DFT results

| Formula | Case | Theory | Remark | Result |
|---|---|---|---|---|
| step with initial state cyclo[C(CH(CH3)2)CH2CH2CH(CH3)CHCH]* and final state cyclo[C(CH(CH3)2)CH2CH2C(CH3)CHCH]* + H* on Ru (10-11) | - | harmonic transition-state theory on optB88-vdW//rev-vdW-DF2 | the same calculation in rev-vdW-DF2 missed its lab check on barriers | log10 of the forward rate coefficient in s⁻¹ at 200 °C 12.5; log10 of the forward rate coefficient in s⁻¹ at 300 °C 12.7; log10 of the forward rate coefficient in s⁻¹ at 400 °C 12.8; log10 of the backward rate constant in site⁻¹ s⁻¹ at 300 °C and unit coverages 7.1 |
| reaction Rh(MeCp)* → Rh* + (MeCp)* on Rh(211) | - | harmonic transition-state theory on optB88-vdW//rev-vdW-DF2 | the same calculation in rev-vdW-DF2 missed its lab check on barriers | log10 of the forward rate coefficient in s⁻¹ at 200 °C 7.5; log10 of the forward rate coefficient in s⁻¹ at 300 °C 8.3; log10 of the forward rate coefficient in s⁻¹ at 400 °C 9.0; log10 of the backward rate constant in site⁻¹ s⁻¹ at 300 °C and unit coverages 9.1 |
| Ni(CO)4* + O* -> Ni(CO)3* + CO2* on Ni (111) | - | harmonic transition-state theory on optB88-vdW//rev-vdW-DF2 | the same calculation in rev-vdW-DF2 missed its lab check on barriers; the barrier may be far too high, as the path may not begin at the reactant's lowest pose; only an estimate, as no saddle converged; a reactant or product has no intact minimum | log10 of the site-normalized forward rate constant in s⁻¹ at unit coverages, 200 °C 2.1; log10 of the site-normalized forward rate constant in s⁻¹ at unit coverages, 300 °C 3.9; log10 of the site-normalized forward rate constant in s⁻¹ at unit coverages, 400 °C 5.2 |
| Ru(CH3CH(CH2)CH3)F4* → RuF4* + CH3CH(CH2)CH3* on the Al-terminated RuAl(100) surface | - | harmonic transition-state theory on RPBE//rev-vdW-DF2 | only an estimate, as no saddle converged | log10 of the forward rate coefficient in s⁻¹ at 200 °C -4.1; log10 of the forward rate coefficient in s⁻¹ at 300 °C -0.9; log10 of the forward rate coefficient in s⁻¹ at 400 °C 1.4; log10 of the backward rate constant in site⁻¹ s⁻¹ at 300 °C and unit coverages -3.2 |
| step Si2H6* + F* → SiH3SiH2* + HF* on Ir(111) with a preadsorbed F coverage of 7.8 nm⁻² | 1.03 nm² cell | harmonic transition-state theory on rev-vdW-DF2 | this method missed its lab check on clean surfaces' barriers; an adsorbed state may be short-lived; only a state on top of the layer, and a chemisorbed one may have been missed; it may split as it lands; only an estimate, as no saddle converged; may be too fast, as any rise to the separated fragments isn't counted; a reactant or product has no intact minimum | log10 of the site-normalized forward rate constant in s⁻¹ at unit coverages, 200 °C 13.0; log10 of the site-normalized forward rate constant in s⁻¹ at unit coverages, 300 °C 13.1; log10 of the site-normalized forward rate constant in s⁻¹ at unit coverages, 400 °C 13.1 |
| the reaction (Cp)* → CHCHCHCHCH* on Ni/Si-terminated NiSi(010) (axes b < a < c) | - | harmonic transition-state theory on r²SCAN+rVV10//rev-vdW-DF2 | the same calculation in rev-vdW-DF2 missed its lab check on barriers; the barrier may be too low, as DFT didn't follow the whole path | log10 of the forward rate coefficient in s⁻¹ at 200 °C -0.2; log10 of the forward rate coefficient in s⁻¹ at 300 °C 2.1; log10 of the forward rate coefficient in s⁻¹ at 400 °C 3.8 |
| the reaction MoH2Cp2* → MoHCp2* + H* on Mo(111) | - | harmonic transition-state theory on RPBE//rev-vdW-DF2 | it probably has a faster way to split | log10 of the forward rate coefficient in s⁻¹ at 200 °C 11.9; log10 of the forward rate coefficient in s⁻¹ at 300 °C 12.1; log10 of the forward rate coefficient in s⁻¹ at 400 °C 12.3; log10 of the backward rate constant in site⁻¹ s⁻¹ at 300 °C and unit coverages -2.6; log10 of the reaction probability per gas-surface collision at 300 °C 0.0 |
| C2H6(ads) → C2H5(ads) + H(ads) on Si-terminated tetragonal MoSi2(112) | - | harmonic transition-state theory on rev-vdW-DF2 | this method missed its lab check on barriers | log10 of the forward rate coefficient in s⁻¹ at 200 °C -1.5; log10 of the forward rate coefficient in s⁻¹ at 300 °C 0.7; log10 of the forward rate coefficient in s⁻¹ at 400 °C 2.3; log10 of the backward rate constant in site⁻¹ s⁻¹ at 300 °C and unit coverages -4.9; log10 of the reaction probability per gas-surface collision at 300 °C -11.3 |
| decomposition Si2Cl6* → SiCl2SiCl3* + Cl* over Ni-terminated δ-Ni2Si(100), indexed with b < a < c | - | harmonic transition-state theory on rev-vdW-DF2 | this method missed its lab check on barriers; the saddle is mainly another motion than the bond's breaking | log10 of the forward rate coefficient in s⁻¹ at 200 °C 9.5; log10 of the forward rate coefficient in s⁻¹ at 300 °C 10.0; log10 of the forward rate coefficient in s⁻¹ at 400 °C 10.3; log10 of the reaction probability per gas-surface collision at 300 °C 0.0 |
| SiH2F2(ads) → SiHF2(ads) + H(ads) on Si-terminated tetragonal WSi2(112) | - | harmonic transition-state theory on optB88-vdW//rev-vdW-DF2 | the same calculation in rev-vdW-DF2 missed its lab check on barriers | log10 of the forward rate coefficient in s⁻¹ at 200 °C 6.3; log10 of the forward rate coefficient in s⁻¹ at 300 °C 7.1; log10 of the forward rate coefficient in s⁻¹ at 400 °C 7.7; log10 of the backward rate constant in site⁻¹ s⁻¹ at 300 °C and unit coverages -1.5; log10 of the reaction probability per gas-surface collision at 300 °C -5.5 |
| the reaction SiCl3N(CH3)2* → N(CH3)2* + SiCl3* on Si-terminated PtSi(011) (axes b < a < c) | - | harmonic transition-state theory on optB88-vdW//rev-vdW-DF2 | the same calculation in rev-vdW-DF2 missed its lab check on barriers | log10 of the forward rate coefficient in s⁻¹ at 200 °C 5.8; log10 of the forward rate coefficient in s⁻¹ at 300 °C 6.9; log10 of the forward rate coefficient in s⁻¹ at 400 °C 7.7; log10 of the backward rate constant in site⁻¹ s⁻¹ at 300 °C and unit coverages -4.2; log10 of the reaction probability per gas-surface collision at 300 °C -3.7 |
| reaction Al(N(CH3)2)(iPr-amd)* → Al(iPr-amd)* + N(CH3)2* on Al-terminated θ-CuAl2(001) | iPr-amd: N,N'-diisopropylacetamidinate | harmonic transition-state theory on optB88-vdW//rev-vdW-DF2 | the same calculation in rev-vdW-DF2 missed its lab check on barriers | log10 of the forward rate coefficient in s⁻¹ at 200 °C 3.5; log10 of the forward rate coefficient in s⁻¹ at 300 °C 5.4; log10 of the forward rate coefficient in s⁻¹ at 400 °C 6.7; log10 of the backward rate constant in site⁻¹ s⁻¹ at 300 °C and unit coverages 10.8 |